* ordered Sn0.5Si6.5Pb (P-42m): vdW-DF-cx (remark: doubtful: it includes the strain energy of another functional's geometry) energy of formation 0.20 eV/atom
* Ca2LiGa3Al4 (P-4m2): PBEsol energy of formation -0.32 eV/atom
* KTlZn2Bi2 (P-3m1): HSE06 (remark: doubtful: it includes the strain energy of another functional's geometry) energy of formation -0.17 eV/atom
* Ta3VAu2 (P1): HSE06 energy of formation -0.07 eV/atom
* Sc8AsP3Se4 (R-3m): HSE06 energy of formation -1.81 eV/atom
* ordered TlCd0.5Zn0.5F3 (Fm-3m): PBEsol energy of formation -2.01 eV/atom
* CoPt7 (I4/mmm): vdW-DF2 (remark: doubtful: it includes the strain energy of another functional's geometry) energy of formation 0.18 eV/atom
* In3AlN3P (P3m1): PET-OMat-S (machine-learned potential) energy of formation -0.15 eV/atom
* Zn4SnTe4Se (Cm): r2SCAN energy of formation -0.47 eV/atom
* ordered NbMnNiAl0.75Ga0.25 (P-43m): TM (remark: doubtful: the cell isn't fully relaxed) energy of formation -0.27 eV/atom
* LiHg2GaSe4 (I-4): vdW-DF3-opt2 energy of formation -0.51 eV/atom
* LaInSe2 (R3m): PBEsol energy of formation -1.28 eV/atom
* Sc3Ag3VS8 (R-3m): HSE06 (remark: doubtful) energy of formation -1.28 eV/atom
* Cr2GaC MAX phase: HSE06 energy of formation 0.37 eV/atom
* Li3MoO3F3 (R3): HSE06 energy of formation -2.59 eV/atom
* TiNbAu8 (P4/m): PBEsol energy of formation -0.20 eV/atom
* MgAl2Nb6C3 (Cc): PBEsol energy of formation -0.50 eV/atom
* ordered In0.5Ga0.5As0.75Sb0.25 (Fmm2): r2SCAN+D3(BJ) (remark: doubtful: it includes the strain energy of another functional's geometry) energy of formation -0.33 eV/atom
* Rb2BaSn2Se4 (C2/m): r2SCAN energy of formation -1.22 eV/atom
* Ir2CoNiSi2 (P3m1): PBEsol energy of formation -0.47 eV/atom
* BeCu2GeS4 (Ama2): PBEsol (remark: doubtful: it relaxed to a cell whose proportions differ from the given one's by over 8%) energy of formation -0.53 eV/atom
* Sr2Al2O5 (Immm): r2SCAN+rVV10 (remark: doubtful: it includes the strain energy of another functional's geometry) energy of formation -2.96 eV/atom
* Ag5Cu2Au (Amm2): PBEsol energy of formation 0.04 eV/atom
* Sr6Ga2O (Fm-3m): r2SCAN energy of formation -0.77 eV/atom
* UPdIn (P-62m): PBEsol energy of formation -0.13 eV/atom
* HfZrTiO6 (P3m1): MACE-MPA-0 (machine-learned potential) energy of formation -3.34 eV/atom
* Pt2Li (Fd-3m): LDA energy of formation -0.37 eV/atom
* PdAg2CuIn2 (P3m1): SOGGA energy of formation -0.15 eV/atom
* CrAg2 (Cmcm): PBEsol (remark: not the ground state) energy of formation 0.46 eV/atom
* Pb2CdS2Se (C2/m): PBEsol energy of formation -0.53 eV/atom
* Sn5S2SeTe2 (R-3m): HSE06 (remark: doubtful: it includes the strain energy of another functional's geometry) energy of formation -0.30 eV/atom
* TaFePd4 (Cmmm): PBEsol energy of formation -0.31 eV/atom